{"compound": "MgCdSe2", "space_group": "P63mc", "method": "PBE", "formation energy from the elements [eV/atom]": -0.93}
{"compound": "HfZrSn2Se8", "system": "sheet, +2.4% uniaxial strain in its plane, at right angles to a shortest lattice vector, other dimensions held", "method": "vdW-DF2", "work function Φ [eV]": 6.12}
{"compound": "tetragonal BaTiO3", "space_group": "P4mm, #99", "system": "ε_biax = -0.5% in the (001) plane", "method": "HSE06", "computed minimum vertical band gap [eV]": 3.649, "experiment": "unstrained BaTiO3 (tetragonal, P4mm): smallest direct gap = 3.13 eV (single crystal, 298 K, from k^2 extrapolation, optical absorption edge)"}
{"compound": "corundum-type In2O3", "space_group": "R-3c", "system": "+0.75% uniaxial strain along [11-20]", "method": "PBE+D3(BJ)", "computed minimum vertical band gap [eV]": 1.187, "experiment": "unstrained In2O3 (cubic, Ia-3): band gap = 2.8 eV"}
{"compound": "ZrTaSi2", "space_group": "P21/m", "method": "PET-OMat-S (machine-learned potential)", "arithmetic mean of the Voigt and Reuss shear moduli [GPa]": 99.09, "Hill Young's modulus E_H [GPa]": 248.3}
{"compound": "trigonal CaAl2Ge2", "space_group": "P-3m1, #164", "system": "-0.8% uniaxial deformation along [0001]", "method": "LDA", "computed band gap E_g [eV]": 0.00}
{"compound": "orthorhombic Cd3TeS2", "space_group": "Cmc2_1, #36", "system": "+3.6% [100] uniaxial strain, lateral dimensions fixed", "method": "r2SCAN", "remark": "doubtful", "energy difference ΔE with respect to the unstrained lattice [meV/atom]": 7.486}
{"compound": "delta′-NbN", "method": "PBE", "remark": "doubtful: it includes the strain energy of another functional's geometry", "energy difference ΔE vs. the rock salt (B1) structure [meV/atom]": -158.9}